Simulation summary

r²SCAN predicts that SrNbAsO$_{6}$ (space group P312) has a bulk over shear modulus of 2.29, a longitudinal sound speed of 6.02 km/s, a transverse sound speed of 3.16 km/s, a mean sound speed of 3.53 km/s, a Debye temperature of 442 K and a minimum lattice thermal conductivity of 1.2 W/(m K).